Simulation summary

Task: estimate the MACE-MPA-0 (machine-learned potential) result for AgInTe4 (space group P-1).
Answer: polycrystalline shear modulus in the Voigt-Reuss-Hill approximation 11.40 GPa, VRH-averaged elastic modulus E 29.78 GPa, ν (Hill average) 0.307, polycrystalline P-wave velocity 2.506 km/s, polycrystalline transverse sound velocity 1.324 km/s and elastic Debye temperature θD 139.9 K

Q: What does GGA-PBEsol give for O substituting for S in TiS (space group P-6m2) (1 in 18)?
A: The substitution energy is -0.60 eV.

Q: What does vdW-DF3-opt1 give for the (10-11) surface of W7Ni6 (space group R-3m) (8.1 Å film)?
A: The near-Fermi-level density of states (DOS, window half-width ≈ 0.2 eV) is 1.041 states/eV per atom.

Task: estimate the PET-OMat-S (machine-learned potential) result for the neutral point defect V_Rh in CaMg8Rh4 (space group C2/m, #12) (26-atom cell, from the pure elements).
Answer: formation energy 1.78 eV

Q: What does TM give for a (110)-oriented MoAl4 surface (space group I4/m, #87) (9.3 Å film)?
A: The calculated band-gap energy is 0.00 eV.

Q: What does GGA-PBEsol give for BaAl2S4 (space group I422, #97)?
A: The calculated smallest direct gap is 3.818 eV.
When BaAl2S4 (cubic, Pa-3) is measured, the band gap is 4.1 eV.

Task: estimate the MS-PBEl result for the point defect Mn_Pt in Pt2Si (space group I4/mmm, #139) (1 in 16) (remark: doubtful: it includes the strain energy of another functional's geometry).
Answer: substitution energy 0.95 eV

Task: estimate the vdW-DF-cx result for CaCo2SiP (space group I4mm, #107).
Answer: near-Fermi-level density of states (DOS, window half-width ≈ 0.4 eV) 0.633 states/eV per atom

Task: estimate the MACE-MPA-0 (machine-learned potential) result for Mg2Sc3Ag (space group P4/mmm, #123).
Answer: incompressibility 55 GPa

Q: What does HSE give for the (110) surface of MnRh5In4 (space group P4/mmm) (4.5 Å film) (remark: doubtful)?
A: The E_vac − EF is 4.40 eV.

Q: What does r²SCAN give for Al substituting for Ti in Ag2Cu2TiS4 (space group I-42m) (1 in 4)?
A: The substitution energy is 2.63 eV.

Task: estimate the HSE result for Se substituting for S (4-fold site) in Ta9Ni2S6 (space group P-62m) (8.33% Se).
Answer: near-Fermi-level density of states (DOS, window half-width ≈ 0.4 eV) 0.311 states/eV per atom

Q: What does GGA-PBEsol give for Zn5In2Te4Se4 (space group C2, #5)?
A: The formation energy from the elements is -0.46 eV atom⁻¹.

Task: estimate the GGA-PBEsol result for the neutral point defect In_Ba in Ba2Ag4InSn3 (space group P-4m2, #115) (30-atom cell, from the pure elements).
Answer: formation energy 2.79 eV

Task: estimate the HSE result for the neutral point defect V_Zn (next to 4 Zn and 4 Zr) in ZrAuZn2 (space group F-43m, #216) (32-atom cell, from the pure elements) (remark: doubtful: it includes the strain energy of another functional's geometry).
Answer: formation energy -0.06 eV

Q: What does HSE give for the (10-10) surface of Sc3FeIn3Ge2 (space group P-62m) (6.1 Å film)?
A: The net spin moment is 0.25 μB per atom.

Task: estimate the GGA-PBEsol result for Ti4SnC2P (space group P-6m2, #187).
Answer: lowest optical phonon frequency at Γ (imaginary shown as negative) 86.78 cm^-1

Task: estimate the HSE result for the (110) surface of GaAlNAs (space group P2221) (10.7 Å film).
Answer: calculated smallest direct gap 0.969 eV

Q: What does GGA-PBEsol give for Sn substituting for Ga in Pt2NiGa (space group P4/mmm) (1 in 8)?
A: The substitution energy is 0.38 eV.

Q: What does r²SCAN give for the neutral point defect Pt_Sc (14-fold site) in Sc4Pt2PdAg (space group R-3m, #166) (32-atom cell) (remark: doubtful: the result may have an error that comes from the set-up or the analysis)?
A: The average outward breathing displacement of the defect's nearest neighbours is -0.018 Å.

Q: What does r²SCAN give for Sr2NiCu3Si2 (space group P3m1)?
A: The near-Fermi-level density of states (DOS, window half-width ≈ 0.2 eV) is 0.378 states/eV per atom.

Q: What does r²SCAN+SOC give for Al substituting for Si (site 2 of 2) in ZrNb2Si2C5 (space group P3m1) (1 in 8)?
A: The near-Fermi-level density of states (DOS, window half-width ≈ 0.4 eV) is 0.225 states/eV per atom.

Task: estimate the PET-OMat-S (machine-learned potential) result for PdNi3B2 (space group Fmm2, #42).
Answer: lowest optical phonon frequency at Γ (imaginary shown as negative) -83.97 cm^-1

Q: What does TM give for InSbSe3 (space group Cmc2_1, #36) (remark: doubtful: it includes the strain energy of another functional's geometry)?
A: The formation energy from the elements is -0.41 eV atom⁻¹.

Q: What does HISS give for InSn11O6F6Br6 (space group P1, #1) (remark: doubtful)?
A: The calculated largest gap near EF is 1.514 eV.

Task: estimate the r²SCAN result for the point defect Fe_Co (site 1 of 2) in NbWCo6 (space group P-6m2, #187) (1 in 18) (remark: doubtful: it includes the strain energy of another functional's geometry).
Answer: substitution energy 0.50 eV

Q: What does HSE give for the neutral point defect V_O in RbLaMo2O8 (space group P4/nnc, #126) (24-atom cell)?
A: The average outward breathing displacement of the defect's nearest neighbours is 0.259 Å and the largest displacement magnitude among host-lattice atoms is 0.262 Å.

Task: estimate the GGA-PBEsol result for a (110)-oriented CdSiP2 chalcopyrite surface (10.0 Å film).
Answer: specific surface energy 0.81 J/m^2

Task: estimate the vdW-DF-C09 result for a neutral F vacancy in KMnF2Cl2 (space group C2/m) (24-atom cell) (remark: not the ground state).
Answer: net μ_spin per cell 17 Bohr magnetons and maximum atom-resolved spin moment 4.501 Bohr magnetons

Q: What does PBEsol+DMFT give for a neutral O vacancy (site 1 of 2) in NiBi2O6 (space group Pnnm) (36-atom cell)?
A: The largest long-lived d-shell local moment in the paramagnetic state is 0.371 Bohr magnetons and the largest instantaneous d-shell magnetic moment is 1.304 Bohr magnetons.

Q: What does GGA-PBEsol give for CoNiSi4 (space group Pmmn, #59)?
A: The near-Fermi-level density of states (DOS, window half-width ≈ 0.4 eV) is 0.195 states/eV per atom.

Q: What does rev-vdW-DF2 give for Cd substituting for Mg (next to 3 Ag, 4 Au, 6 Mg and 1 Rh) in Mg4RhAu2Ag (space group R-3m) (1 in 16) (remark: doubtful: it includes the strain energy of another functional's geometry)?
A: The substitution energy is 0.59 eV.